Simulation summary

According to DFT-r2SCAN, hexagonal Ru [P63/mmc] (in compression along [0001], other stresses relaxed) has a ΔV/V0 at a compressive strain of 12% of -2.5 %, a ΔV/V0 at a compressive strain of 14% of -1.6 %, a ΔV/V0 at a compressive strain of 16% of -0.1 % and a ΔV/V0 at a compressive strain of 18% of 3.4 %. At the DFT-r2SCAN level, cubic InP [F-43m] (in compression along [110], other stresses relaxed) (remark: past the first instability in r2SCAN) shows a ΔV/V0 at a compressive strain of 21% of -10.4 % and a ΔV/V0 at a compressive strain of 22% of -9.5 %. According to DFT-r2SCAN, cubic Ge [Fd-3m] (in uniaxial strain normal to (111), lateral lattice held) has a dilatation at 18% applied strain in tension of 18.0 %, a dilatation at 19.5% applied strain in tension of 19.5 % and a dilatation at 21% applied strain in tension of 21.0 %. According to DFT-r2SCAN, cubic Al [Fm-3m] (in shear on (111) along [-1-12], other stresses relaxed) (remark: past the first instability in r2SCAN) has a change in volume when sheared to 17.5% strain of 2.6 %, a change in volume when sheared to 21% strain of 3.6 %, a change in volume when sheared to 22.6% strain of 4.1 %, a change in volume when sheared to 24.5% strain of 4.8 % and a change in volume when sheared to 28% strain of 6.0 %.